Computed values

tetragonal PbVO3 (P4mm) ((110)-plane biaxial strain: +1.6%) was studied in hybrid DFT (HSE06), where its theoretical band gap equals 2.5 eV.
Within DFT-PBE, Mn2Fe3Pt4Ni3 (Amm2) is found to have a lattice parameter a of 3.699 angstrom, a lattice parameter b of 16.14 angstrom, a c-axis length of 5.371 angstrom, a crystallographic density D_x of 12.78 g/cc, a nearest-neighbor distance averaged over all atoms of 2.623 angstrom and a shortest Pt–neighbor distance in the first coordination shell of 2.632 angstrom.
cubic Mg3CdF8 (Pm-3m) was studied in PBE+D3, where its theoretical lowest direct bandgap equals 4.793 eV.
orthorhombic PdSn4 (Ccce) was studied in DFT-PBEsol (remark: doubtful), where its density of electronic states g(E) within roughly 0.2 eV on either side of the Fermi level equals 0.338 states/eV per atom.